O/Al(111) at a coverage of 1.2 atoms/nm², recoil ejection of AlO from the surface, kick along the outward normal to the group AlO as a whole with ligands that it shared with its neighbours, which has 9 Al-Al and 2 O-Al bonds to the surface and whose Al lies 0.76 Å below the highest atom, 0.83 nm² cell at 0 K, one trajectory after a recoil of 11.1 eV by r2SCAN molecular dynamics → mag. moment on the AlO (atomic spheres, 65.92 fs) 0.00 μ_B, mag. moment on the AlO (atomic spheres, 79.43 fs) 0.00 μ_B, mag. moment on the AlO (atomic spheres, 97.04 fs) 0.25 μ_B, mag. moment on the AlO (atomic spheres, 114.08 fs) 0.35 μ_B